Y<sub>8</sub>SiAs<sub>4</sub>S<sub>3</sub> in #166, Bi<sub>As</sub> (site 1 of 2), 1 in 8 by DFT-r2SCAN -> length of lattice vector a 8.160 Å, c-axis length 19.92 Å, doped-site bond distance d<sub>avg</sub>, averaged over the 6 nearest neighbours 3.020 Å, relative change in mean atomic volume 1.859 %